Computed values

Crystal, Space group, Theory, Result
MgScPtRh, F-43m, HISS, calculated Eg 0.0 eV
ZrRuRhZn, "Pmmm, orthorhombic", HISS, mean atomic volume 15 Å3/atom